Computed values

Q: What does r2SCAN give for Ga3K [I-4m2, tetragonal]?
A: The shear modulus is 25.1 GPa, the modulus of elasticity is 62.2 GPa, the Poisson coefficient is 0.24, the density ρ is 4.33 g/cm3, the bulk modulus B is 39.3 GPa and the universal anisotropy index A^U is 1.2.

Q: What does r2SCAN give for Ta3Rh [Pm-3n]?
A: The 11 component of the elastic stiffness tensor in Voigt notation is 477 GPa, the 12 component of the elastic stiffness tensor in Voigt notation is 118 GPa and the 44 component of the elastic stiffness tensor in Voigt notation is 88.9 GPa.

Task: estimate the r2SCAN result for Sn5CoLa [P4/mmm, tetragonal].
Answer: electron occupation of the 5d subshell per lanthanum atom 2.3, occupied La 5d band center relative to the Fermi level -3.35 eV, electron occupation of the 4f subshell per lanthanum atom 0.3, occupied La 4f band center relative to the Fermi level -1.32 eV, electron occupation of the 3d subshell per cobalt atom 8.0 and occupied Co 3d band center relative to the Fermi level -1.90 eV

Q: What does r2SCAN give for Ga4V5 [P63/mcm, hexagonal]?
A: The average QTAIM atomic volume of V is 11.9 Å3 and the average QTAIM atomic volume of Ga is 17.3 Å3.